When Hf6RuAl2 (space group P-62m, No. 189) is calculated with DFT-r2SCAN, the resistivity–mean free path product along the worst axis is 25.5 ×10⁻¹⁶ Ω m².
We ran r2SCAN+U on Cs2PuO4 (space group I4/mmm, No. 139) and found that its convex hull distance ΔE_hull is 0.0 meV/atom and its ρ_calc is 6.64 g/cc.